Simulation summary

HSE06 ΔSCF on r2SCAN+rVV10 geometries run on clean monoclinic HfO2(001) surface, O atom (in C6H15O3Si; bonded to C and Si) of reacted Si(OEt)4 (split into C6H15O3Si (on Hf and O) and C2H5O (on Hf)), 0.95 nm⁻² coverage (remark: not checked against measurements; the surface is metastable, as it has a lower form; other products may be lower) finished: ΔEB(O 1s) relative to O bound to C and Si in gaseous Si(OC₂H₅)₄ = 1.10 eV
hybrid DFT (HSE06) run on ordered Mg0.25Zn0.75Se (P-43m), Mo dopant on a Mg site (Mo_Mg), ordered phase of the alloy finished: emission linewidth at 300 K for electron capture by the +2 charge state = 0.39 eV
r2SCAN molecular dynamics run on α-quartz SiO2(0001), geminal silanol density 9.7 nm⁻², loaded with 5.6 nm⁻² HF, one impact of a neutral 50 eV Ar atom, normal incidence, aimed 0.1 Å from the highest Si atom, on a line passing 0.63 Å from O 3.1 Å above the top and 0.63 Å from H 2.6 Å above the top, slab at 0 K (remark: not checked against measurements; the total energy wasn't well conserved; one trajectory, not a mean) finished: final kinetic energy of the scattered Ar atom = 1.82 eV, Ar energy retention on reflection = 3.6 %, kinetic energy of the H2O (loose before the impact) ejected from the front = 2.92 eV, rotational and vibrational kinetic energy of the H2O (loose before the impact) ejected from the front (as it comes clear) = 0.17 eV, kinetic energy of the O2H4 (stretched, or already in pieces) (from the loose H3O and H2O) ejected from the front = 1.58 eV, rotational and vibrational kinetic energy of the O2H4 (stretched, or already in pieces) (from the loose H3O and H2O) ejected from the front (as it comes clear) = 2.23 eV
transition-state theory with Eckart tunneling on PBE0-D3(BJ)//ωB97X-D3(BJ) run on formation of CoH(CH3O)(CO)3 from Co(CO)3 and CH3OH by gas-phase oxidative addition (remark: the same calculation in ωB97M-V missed its lab check on rates; may be far slower at low pressure) finished: log10 k_HPL at 100 °C (k in cm³/molecule/s) = -27.5, log10 k_HPL at 200 °C (k in cm³/molecule/s) = -24.6, log10 k_HPL at 300 °C (k in cm³/molecule/s) = -22.7, log10 k_HPL at 400 °C (k in cm³/molecule/s) = -21.3
r2SCAN ΔSCF run on amorphous In-Ga oxide (In:Ga = 3:1), O atom (of a hydroxyl; neighbours Ga at 2.05 Å (which has 6 O), In at 2.15 Å (6 O); H at 0.973 Å; 0.97 Å from the defect) at interstitial H (charge +1; as a hydroxyl; nearest metals Ga at 2.2 Å, In at 2.6 Å, In at 3.0 Å, Ga at 3.1 Å and In at 3.2 Å) (remark: a learned potential made the glass; without the cell's charged background, about 0.2 eV higher per unit of positive charge) finished: O 1s chemical shift in binding energy, referenced to the average of all O sites in the defect-free film = 1.46 eV
DD-r2SCAN run on α-Al2O3 (R-3c), Hf on Al's site next to interstitial H, net spin 1 μB at charge +1 and 0 μB at charge 0 (remark: one charge is never the lowest (negative U); such values missed their lab check) finished: lattice relaxation energy in charge state +1, starting from the relaxed structure of charge state 0 = 1.86 eV, Huang–Rhys factor in charge state +1, starting from the geometry of charge state 0 = 34, effective phonon energy ħΩ in charge state +1, along the +1/0 configuration coordinate = 48 meV, lattice relaxation energy in charge state 0, starting from the relaxed structure of charge state +1 = 1.90 eV, Huang–Rhys factor in charge state 0, starting from the geometry of charge state +1 = 34, effective phonon energy ħΩ in charge state 0, along the +1/0 configuration coordinate = 50 meV
rev-vdW-DF2 run on surface reaction SiCl4* → SiCl3* + Cl* on silicon-terminated NbSi2(10-12) precovered with 6.5 CH3/nm², 1.53 nm² surface supercell (remark: the barrier may be too high, as the path starts above the reactants' lowest state; the surface itself rearranges; may include a further rebuilding of the surface; the barrier may be too low, as DFT didn't follow the whole path) finished: length of the breaking Si-Cl bond in the transition state = 2.57 Å, imaginary frequency of the transition state (magnitude, rigid slab) = 125 cm-1, Q_ads^TS (Bader, net) = -0.78 e, ΔE_ZPE‡ for the forward reaction = -0.06 eV
r2SCAN+rVV10 run on zinc-blende CdTe (F-43m), C dopant on a Cd site (C_Cd) finished: Bader charge on C for defect charge state q = +2 = -0.79 e, Bader charge on C for defect charge state q = +1 = -0.62 e, Bader charge on C for defect charge state q = 0 = -0.47 e
optB86b-vdW on r2SCAN geometries run on WSi2 (I4/mmm), V migration by the vacancy mechanism, on W's site, paired with a vacancy of W (remark: not checked against measurements; an upper bound; activation energies built on it missed their lab check) finished: migration barrier within the (001) plane = 6.48 eV, upper limit on the migration energy for diffusion in all three dimensions = 8.78 eV, energy of the highest solute–vacancy exchange transition state above the lowest-energy solute–vacancy pair = 5.81 eV
DFT (r2SCAN) run on Cl diffusion along the Σ13 (320)[001] symmetric tilt grain boundary in fcc Cu (remark: this method missed its lab check) finished: energy difference between substitutional Cl and the most stable state of Cl there = 0.29 eV, energy of the Cl_Cu–V_Cu pair relative to the most stable Cl state there = 0.00 eV, interstitial or interstitialcy Cl defect energy, with the most stable Cl state there as zero = 0.50 eV
DFT (r2SCAN) run on amorphous 5:1:3 indium-gallium-zinc oxide, O atom (bonded to 2 In and 2 Zn; 3.74 Å from the defect) at an O vacancy with one H 3.8 Å away (charge -1; as H on metal; the missing O was bonded to 1 Ga and 2 Zn; the metals nearest to the vacant site are In at 1.6 Å, In at 1.8 Å, Zn at 1.9 Å, Zn at 3.5 Å and In at 3.6 Å) (remark: such values missed their lab check; a learned potential made the glass; it may ionize in a larger cell; metals trap two of the electrons, and in HSE06 such forms are almost never as stable as charge +1) finished: C_Q(¹⁷O) = -1.63 MHz, electric field gradient asymmetry parameter = 0.41
PBEsol on HSE06 geometries run on diamond (C), substitutional Ga impurity (Ga_C), charge +1, spin 1, about C3v symmetry, nucleus: C with 4 C at 1.49 to 1.56 Å, 1.49 Å from the atom with the most spin, mean of 3 alike (remark: probably depends on the cell's size) finished: ¹³C isotropic hyperfine parameter a_iso = -2.87 MHz, b(¹³C) (where A∥ = a + 2b) = 0.99 MHz, spin-up minus spin-down electron count in the atom's Voronoi cell = 0.013 electrons